Bi at the Mo(110)/TiN(111) coincidence interface with N-terminated TiN, substitution at the most open Mo site, coverage one solute per 0.98 nm², 14 and 13 surface cells matched, relative rotation 0.8°, TiN strained 0.2% and -2.7% by r²SCAN (remark: not checked against measurements; an idealized interface, with no sites tried inside the TiN) => E_seg relative to a substitutional site in bulk Mo (negative if bound) -0.57 eV
V at the Σ5 (310)[001] symmetric tilt grain boundary in bcc Mo, one solute atom per 0.78 nm² by GGA-PBEsol (remark: the same calculation in r2SCAN missed its lab check) => ΔE_seg for the most stable segregation site, bulk Mo substitutional reference (negative = attractive) 0.05 eV
silver at the coincidence-lattice interface of molybdenum (110) with the (0001) face of β-phase Si3N4, solute replacing Mo, d = 1.2 Å from the interface plane, solute density 1/1.05 nm⁻², coincidence cell 15:2, twist 19.5°, ε(Si3N4) = 3.6%, 1.5% by r²SCAN (remark: not checked against measurements; an idealized interface, with no sites tried inside the Si3N4) => E_seg relative to a substitutional site in bulk Mo (negative if bound) -1.32 eV